Within PBEsol+D3(BJ), an ultrathin sheet of BiSbTe3 (+4% uniaxial strain along a shortest lattice vector) is found to have an ionization potential of 5.17 eV.